DFT results

crystal & symmetry & case & method & remark & ¹³⁹La isotropic hyperfine coupling constant [MHz] & anisotropic ¹³⁹La hyperfine coupling constant b (A∥ = a + 2b) [MHz] \\
\hline
hexagonal La2O3 & P-3m1 & Hf on La's site next to interstitial O, charge 0, spin 1/2, about Cs symmetry, nucleus: La with 8 O at 2.38 to 2.97 Å, 2.97 Å from the atom with the most spin, mean of 2 alike & DFT-HSE06 & this charge is never the stable one; the isotropic part lacks core polarization & -18.9 & -1.34 \\